Calculations on the reaction MoOCl4* + H2 → MoHCl4(OH)* on amorphous Al2O3 with 7.2 OH per nm², carrying the product of MoCl5 → MoCl4* + Cl* (with one of the surface's O pulled off it and onto the Mo in the product's settled form, so that the unit has no bond to the surface) (surface cell area 1.11 nm², p = 10 Pa) with transition-state theory on HSE06-D3(BJ)//r²SCAN+rVV10 (remark: not checked against measurements; one patch of a glass that a learned potential made; the precursor's own reaction is doubtful; the slab has a lower form; with estimated vibrations) yield a log10 of the surface reaction rate constant relative to the adsorbed state, k in s⁻¹, T = 250 °C of -9.8.

With transition-state theory on rev-vdW-DF2//r²SCAN+rVV10, we obtain for the reaction SiMe3(OMe) → SiMe3* + OMe* (SiMe3(OMe) = methoxytrimethylsilane) on bare ruthenium(0001) (surface cell area 1.01 nm², p = 10 Pa) (remark: this method missed its lab check on sticking probabilities; from a constrained structure, not a true saddle; with estimated vibrations) a log10 of the surface reaction rate constant relative to the adsorbed state, k in s⁻¹, T = 250 °C of 6.1.